{"formula": "Mg₃PtPd₂", "sg": "P4/mmm", "xc": "r²SCAN", "E_f [eV/atom]": -0.8}
{"formula": "Ca₂Au₂AsP", "sg": "C2/m", "xc": "PBEsol", "E_f [eV/atom]": -0.9}
{"formula": "SrNiMn₂", "sg": "R3m", "xc": "LAK", "remark": "not the ground state; doubtful: it includes the strain energy of another functional's geometry", "E_f [eV/atom]": 0.0}
{"formula": "TiPdNiSn", "sg": "F4̄3m", "xc": "RPA@r2SCAN", "E_f [eV/atom]": -0.5}
{"formula": "Hf₄SiC₂As", "sg": "P6̄m2", "xc": "r²SCAN", "E_f [eV/atom]": -1.0}
{"formula": "Sr₂Ag₂PAs", "sg": "P6̄m2", "xc": "PBEsol", "E_f [eV/atom]": -0.8}
{"formula": "Sr₃Ga₂As₄", "sg": "C2/m", "xc": "AM05", "remark": "doubtful: it includes the strain energy of another functional's geometry", "E_f [eV/atom]": -0.9}
{"formula": "Be2CdZnSe4", "sg": "P3m1", "xc": "MACE-MPA-0 (machine-learned potential)", "E_f [eV/atom]": -0.7}